Computed values

| Compound | System | Functional | Remark | Thermochemical threshold at 0 K [eV] |
|---|---|---|---|---|
| loss of H⁻ from ZrHCl3 on gas-phase electron attachment to leave neutral ZrCl3 | - | CCSD(T)//ωB97X-D3(BJ) | not checked against measurements | 2.21 |
| the gas-phase dissociative ionization e⁻ + Si(SiH3)F → Si(SiH3)⁺ + F + 2 e⁻ | - | r²SCAN-D4//ωB97X-D3(BJ) | not checked against measurements | 13.74 |
| electron-induced ion-pair dissociation of gaseous CF3CH2I into CH2I⁺ and CF3⁻ | parent molecule: 1,1,1-trifluoro-2-iodoethane | CCSD(T)//ωB97X-D3(BJ) | not checked against measurements | 10.62 |
| Cl-loss channel forming TaCl3(O2CH)⁻ in DEA to gaseous TaCl4(O2CH) | - | PBE0-D3(BJ)//ωB97X-D3(BJ) | not checked against measurements; a ground state's spin is unsure | 2.18 |